We ran r2SCAN+rVV10 on the reaction Hf(NEtMe)4 → Hf(NEtMe)3* + NEtMe* (Hf(NEtMe)4 = tetrakis(ethylmethylamido)hafnium) at a full inhibitor layer of acetylacetone (enol) (bound by Hacac → C5H7O2* + ½ H2; 2.7 per nm²) on clean (111) facet of Cu (surface cell area 1.48 nm²) (remark: the inhibitors move aside, over an unknown barrier) and found that its Bader charge of the reacting Cu atom at the transition state is 0.24 e, its Bader charge of the reacting Hf atom at the transition state is 2.54 e and its Bader charge of the reacting N atom at the transition state is -1.09 e.